Computed values

Calculations on the (110) facet of intermetallic Hf$_3$MnIr$_2$ in P4/mmm, tetragonal (6.9 Å thick layer) with HSE06 hybrid DFT (remark: doubtful: it includes the strain energy of another functional's geometry) yield a surface formation energy of 1.44 J/m^2.
Calculations on the (001) facet of intermetallic Ag$_3$Al in C2/c, monoclinic (9.4 Å thick layer) with GGA-PBEsol yield a surface formation energy of 0.99 J/m^2.
With r2SCAN meta-GGA, we obtain for the (100) facet of intermetallic Zr$_4$PtGa in I422, tetragonal (13.3 Å thick layer) a surface formation energy of 1.98 J/m^2.
With HSE06 hybrid DFT, we obtain for the (101) facet of intermetallic V$_8$W in I4/mmm, tetragonal (8.5 Å thick layer) (remark: doubtful: it includes the strain energy of another functional's geometry) a surface formation energy of 2.78 J/m^2.